Calculated properties

Within SevenNet-l3i5+D3(BJ) (machine-learned potential), hexagonal ordered Hg0.5Cd0.5S in P6_3mc, hexagonal (+2.25% shear strain between [0001] and [11-20]) is found to have an elastic strain energy of 0.405 meV atom⁻¹ and a tangential stress of 0.226 GPa. Within r²SCAN, orthorhombic HgSnSeTe in Pmm2, orthorhombic (-1% uniaxial strain along [001]) is found to have an atomic volume of 29.0 Å3/atom.